DFT results

| crystal | symmetry | case | method | remark | result |
|---|---|---|---|---|---|
| AlIrRuMo5 | Pmm2, #25 | point defect Ru_{Ir}×, 32-atom cell | r²SCAN | - | mean outward shift of the defect site's first shell of neighbours -0.005 Å; largest shift of a host atom 0.010 Å |
| RuB2 | - | (110)-cut slab, about 7 Å thick, with P for the outermost B | HSE06 | - | work function 5.16 eV |
| TiMgLi2O4 | I-4m2, #119 | - | HSE06 | - | calculated smallest direct gap 3.598 eV |
| Ga4Eu | I4/mmm, #139 | (100) face, 6.5 Å film | HSE06 | doubtful | density of states within about 0.2 eV of the Fermi level 0.421 states/eV per atom; spin polarisation near the Fermi level -8.69 % |
| Pt4Ni3Al2 | C2/m | Pd substituting for Pt (next to 4 Al, 4 Ni and 4 Pt), 1 in 16 | r²SCAN | - | substitution energy 0.18 eV |
| Pt3RhNb4 | P4/mmm, #123 | (110) face, 9.9 Å film | PBEsol | - | surface energy 2.70 J/m2 |
| Nb3VTe8 | R-3m | sheet, 2 layers | rVV10 | not the ground state | work function 4.78 eV |
| Cu3Ca2O5 | Cmmm, #65 | (100) face, 7.7 Å film | PBEsol | - | surface energy 1.09 J/m2 |
| SbTeI | C2/m, #12 | point defect Br_{Te}, 1 in 12 | HSE06+D3(BJ) | doubtful: it includes the strain energy of another functional's geometry | substitution energy 0.33 eV |
| Ti4CoRu5Ir2Al4 | Imm2 | middle pair | r²SCAN | - | shortest distance between the two Co atoms 4.254 Å |
| MnRbFrF6 | F-43m, #216 | (110) face, 6.3 Å film | r²SCAN | - | net magnetic moment 0.33 μB/atom |
| rocksalt InAs | - | point defect Hg_{In}, 1 in 16 | PBEsol | - | lattice constant a 5.657 Å; mean distance from the doped site to its 6 nearest neighbours 2.842 Å; change in volume per atom 0.017 % |
| Pt5SnSb | P4/mmm | Si substituting for Sb, 1 in 4 | HSE06 | doubtful: it includes the strain energy of another functional's geometry | substitution energy -0.99 eV |
| TiNi4Al5 | P4/mmm | - | MEAM (force field) | doubtful: it relaxed to a cell whose proportions differ from the given one's by over 8% | volume 12.9 Å³/atom |
| Cd6SSe5 | P31m | (10-10) surface, 19.2 Å film | HSE06 | - | calculated band gap 1.99 eV |
| ordered Hf0.25Zr0.75Se2 | R-3m, #166 | freestanding sheet, 1 layer | r2SCAN+D3(BJ) | - | electron affinity 5.12 eV |
| Ga2Fe3 | R-3m, #166 | - | HSE12 | - | calculated band gap 0.00 eV |
| rhombohedral Al4C3 | R-3m, #166 | point defect W_{Al} (4-fold site), 1 in 28 | LDA | - | net spin moment of the cell 0.997 μB; largest spin moment on one atom 0.414 μB |
| NpCuPO | P4/nmm | (100) surface, 7.4 Å film | optPBE-vdW | - | net magnetic moment 0.77 μB/atom |
| CuAg2PSe4 | C2, #5 | - | HSE06 | - | calculated band gap 1.34 eV |
| MnRu5Al4 | P4/mmm | (110) surface, 4.2 Å film | LDA | - | work function 4.71 eV |
| In2La5As | I4/mcm, #140 | point defect Ge_{As}, 1 in 4 | r²SCAN | - | lattice constant a 8.797 Å; lattice constant c 12.77 Å; mean distance from the doped site to its 10 nearest neighbours 3.392 Å; change in volume per atom 0.278 % |
| Ga6RhSr2 | P-3m1, #164 | (10-10) face, 20.8 Å film | r²SCAN | - | work function 2.64 eV |
| ZnLi4N2 | R-3m, #166 | (11-20) face, 5.4 Å film | HSE06 | - | mean distance to the nearest neighbour 1.911 Å; distance between the film's outermost nuclei 3.954 Å; shortest distance between two atoms 1.815 Å |
| GaAl7P7As | Cm | - | r²SCAN | - | lattice constant a 25.50 Å; lattice constant b 3.889 Å; lattice constant c 6.736 Å |
| TiWSi2C4 | P3m1, #156 | (11-20) face, 7.9 Å film | r²SCAN | - | mean distance to the nearest neighbour 1.889 Å; distance between the film's outermost nuclei 6.670 Å; shortest distance between two atoms 1.767 Å |
| Ag3Pt | C2/m, #12 | (010) face, 5.7 Å film | r²SCAN | - | work function 4.39 eV |
| ThCl4 | I4_1/a, #88 | (100) face, 9.7 Å film | HSE06 | - | surface energy 0.10 J/m2 |
| PtRh3 | P4/mmm, #123 | - | HSE06 | doubtful: it includes the strain energy of another functional's geometry | formation energy -0.03 eV/atom |
| GaPtV | I4mm, #107 | (100) face, 9.7 Å film | LDA | - | density of states within about 0.2 eV of the Fermi level 0.614 states/eV per atom |
| La2Mg5Ca | I4/mmm, #139 | (100) face, 7.4 Å film | r²SCAN | - | density of states within about 0.2 eV of the Fermi level 1.084 states/eV per atom |
| InAu3Sb2 | I4/mmm, #139 | (110) face, 5.6 Å film | HSE06 | - | work function 4.49 eV |